With DFT (PBEsol), we obtain for Li3GdAg4 [Im-3m] (remark: doubtful: the cell and its end members may not have kept one structure) an energy of mixing ΔE_mix (reference states: GdAg and LiAg, both in space group Pm-3m) of 124.2 meV atom⁻¹.